Computed values

1. amorphous InGaZnO4 cooled from the melt at 3 K/ps, metal atom (of those within 4 Å) whose 1s level changes most at interstitial H (charge +1): LAK ΔSCF on r2SCAN geometries (remark: not checked against measurements; a learned potential made the glass; without the cell's charged background, about 0.2 eV higher per unit of positive charge; some sites include a lasting rearrangement of the glass) avg. ΔBE(Ga 2p) (5 Ga sites, vs. mean Ga BE of the defect-free film) -0.13 eV, min. ΔBE(Ga 2p) (5 Ga sites, vs. mean Ga BE of the defect-free film) -0.55 eV, Eb(Ga 2p, highest of 5 Ga sites) − Eb(Ga 2p, defect-free film mean) 0.08 eV, avg. ΔBE(In 3d) (15 In sites, vs. mean In BE of the defect-free film) 0.25 eV, min. ΔBE(In 3d) (15 In sites, vs. mean In BE of the defect-free film) -0.12 eV, Eb(In 3d, highest of 15 In sites) − Eb(In 3d, defect-free film mean) 0.63 eV